DFT results

Q: What does PET-OMAD-S (machine-learned potential) give for MgBeSi2P4 (No. 82) (remark: doubtful: the cell and its end members may not have kept one structure)?
A: The mixing energy relative to MgSiP2 and BeSiP2 in the I-42d structure is 47.54 meV/atom.